First-principles data

Q: What does DFT (r2SCAN) give for RuRh (space group C2) (at 8 GPa)?
A: The density of states within about 0.2 eV of the Fermi energy is 0.887 states/eV per atom.

Q: What does DFT-PBEsol give for trigonal WHfS3Se (space group P3m1)?
A: The calculated bandgap energy is 0.00 eV.